{"formula": "Zn₂IrSr", "sg": "P6₃/mmc", "case": "Li on the Zn site (Li_Zn), 1-in-16 replacement", "xc": "DFT (r2SCAN)", "substitution energy [eV]": 0.46}
{"formula": "NiPt₇Si₈", "sg": "Pm", "case": "Au on the Pt site (Au_Pt) (site 7 of 7), 1-in-14 replacement", "xc": "MS0", "remark": "doubtful: it includes the strain energy of another functional's geometry", "substitution energy [eV]": 1.80}
{"formula": "GaZnIrTi", "sg": "F4̄3m", "case": "Sn on the Ga site (Sn_Ga), 1-in-8 replacement", "xc": "hybrid DFT (HSE06)", "remark": "doubtful: it includes the strain energy of another functional's geometry", "substitution energy [eV]": 1.28}
{"formula": "Ba2Mg4Sn3Ge", "sg": "C222", "case": "Cd substituting for Mg (site 3 of 3), 1 in 12", "xc": "DFT (PBEsol)", "substitution energy [eV]": 0.17}
{"formula": "CuSr₂O₃", "sg": "Immm", "case": "Pd on the Cu site (Pd_Cu), 1-in-5 replacement", "xc": "PET-MAD-S 1.6 (machine-learned potential)", "substitution energy [eV]": 0.05}
{"formula": "ordered In₀.₂₅Ga₀.₇₅S", "sg": "R3m", "case": "Sn on the Ga site (Sn_Ga) (site 1 of 3), 1-in-12 replacement", "xc": "PBEsol+D3", "remark": "doubtful: it includes the strain energy of another functional's geometry", "substitution energy [eV]": 1.75}
{"formula": "InPt₂Mg", "sg": "P4/mmm", "case": "Fe on the Pt site (Fe_Pt), 1-in-16 replacement", "xc": "r2SCAN+rVV10", "substitution energy [eV]": 1.91}
{"formula": "Pt₂Sc₃Mg", "sg": "Pmc2₁", "case": "Hf on the Sc site (Hf_Sc) (site 1 of 3), 1-in-12 replacement", "xc": "hybrid DFT (HSE06)", "substitution energy [eV]": 0.32}
{"formula": "Ga₅Zn₃", "sg": "R3̄m", "case": "Ag on the Zn site (Ag_Zn), 1-in-12 replacement", "xc": "hybrid DFT (HSE06)", "remark": "doubtful: it includes the strain energy of another functional's geometry", "substitution energy [eV]": -0.07}
{"formula": "V₃Ba₂O₉", "sg": "P2₁", "case": "Ta on the vanadium site (Ta_V) (site 2 of 3), 1-in-6 replacement", "xc": "DFT (r2SCAN)", "substitution energy [eV]": -0.56}
{"formula": "Fe₁₁Si₅", "sg": "Pm3̄m", "case": "Li on the Fe site (Li_Fe) (next to 8 Fe), 1-in-22 replacement", "xc": "DFT (r2SCAN)", "substitution energy [eV]": 0.99}
{"formula": "ThSi2-type YSi₂", "case": "La on the Y site (La_Y), 1-in-10 replacement", "xc": "DFT (PBEsol)", "substitution energy [eV]": -0.22}
{"formula": "Heusler GaCo₂Fe", "case": "Sn on the Fe site (Sn_Fe), 1-in-8 replacement", "xc": "PET-OMat-S (machine-learned potential)", "substitution energy [eV]": 1.07}
{"formula": "TiMo3Se8", "sg": "P-6m2", "case": "I substituting for Se (site 2 of 4), 1 in 24", "xc": "HSE06+D3(BJ)", "remark": "doubtful: it includes the strain energy of another functional's geometry", "substitution energy [eV]": 1.44}
{"formula": "GaZn₃Pt₄", "sg": "C2/m", "case": "Al on the Ga site (Al_Ga), 1-in-4 replacement", "xc": "DFT (PBEsol)", "substitution energy [eV]": -0.88}
{"formula": "famatinite-type Cu₃SbSe₄", "case": "Ta on the Sb site (Ta_Sb), 1-in-4 replacement", "xc": "DFT (PBEsol)", "substitution energy [eV]": -0.91}
{"formula": "GaIn₅PSb₅", "sg": "Cm", "case": "Mg on the In site (Mg_In) (site 1 of 5), 1-in-15 replacement", "xc": "N12", "substitution energy [eV]": 0.33}
{"formula": "ScHf4N5", "sg": "C2/m", "case": "O substituting for N (site 1 of 3), 1 in 15", "xc": "r2SCAN+D3(BJ)-ATM", "substitution energy [eV]": -0.83}
{"formula": "Al₅In₂P₂As₅", "sg": "R3m", "case": "S on the As site (S_As) (site 1 of 5), 1-in-20 replacement", "xc": "PET-MAD-S 1.6+D3(BJ) (machine-learned potential)", "substitution energy [eV]": -0.66}
{"formula": "AuCoSr₂N", "sg": "P4/mmm", "case": "Ag on the Au site (Ag_Au), 1-in-6 replacement", "xc": "SevenNet-l3i5 (machine-learned potential)", "substitution energy [eV]": 0.85}
{"formula": "epsilon-Ti₂N", "case": "W on the Ti site (W_Ti), 1-in-16 replacement", "xc": "optB86b-vdW", "remark": "doubtful: it includes the strain energy of another functional's geometry", "substitution energy [eV]": 1.47}
{"formula": "MgLaAg2", "sg": "P63/mmc", "case": "In substituting for Ag, 1 in 16", "xc": "DFT (r2SCAN)", "substitution energy [eV]": -0.45}
{"formula": "WUB₄", "sg": "Cmmm", "case": "Hf on the U site (Hf_U), 1-in-4 replacement", "xc": "DFT (PBEsol)", "substitution energy [eV]": -0.33}
{"formula": "LuAG (Al₅Lu₃O₁₂)", "case": "Hf on the Lu site (Hf_Lu), 1-in-12 replacement", "xc": "MS2", "remark": "doubtful: it includes the strain energy of another functional's geometry", "substitution energy [eV]": 2.39}
{"formula": "ordered Ge₁.₅Si₃.₅C", "sg": "P3m1", "case": "In on the Ge site (In_Ge) (next to 1 Ge and 3 Si), 1-in-12 replacement", "xc": "DFT (PBEsol)", "substitution energy [eV]": 1.40}
{"formula": "MgHfZn11", "sg": "P-1", "case": "Al substituting for Zn (next to 10 Zn), 1 in 22", "xc": "optB88-vdW", "remark": "doubtful: it includes the strain energy of another functional's geometry", "substitution energy [eV]": 0.14}
{"formula": "wurtzite ZnTe", "sg": "P63mc", "case": "Bi substituting for Zn, 1 in 18", "xc": "MACE-MPA-0 (machine-learned potential)", "substitution energy [eV]": 1.61}
{"formula": "BaSi₂", "sg": "P6/mmm", "case": "Li on the Si site (Li_Si), 1-in-24 replacement", "xc": "DFT (PBEsol)", "substitution energy [eV]": -0.48}
{"formula": "V₂Zn₃O₈", "sg": "Cmce", "case": "Fe on the vanadium site (Fe_V), 1-in-4 replacement", "xc": "r2SCAN+rVV10", "remark": "doubtful: the cell isn't fully relaxed", "substitution energy [eV]": 6.04}
{"formula": "TaNbMoRh", "sg": "F-43m", "case": "Ag substituting for Rh, 1 in 8", "xc": "DFT (r2SCAN)", "substitution energy [eV]": 2.09}
{"formula": "Ga₄Ag₆Ca", "sg": "P6̄m2", "case": "Au on the Ag site (Au_Ag) (10-fold site), 1-in-18 replacement", "xc": "DFT (PBEsol)", "substitution energy [eV]": -0.51}
{"formula": "PtSnSe₄", "sg": "C2/m", "case": "As on the Se site (As_Se) (next to 2 Pt and 1 Sn), 1-in-24 replacement", "xc": "rVV10", "substitution energy [eV]": 0.74}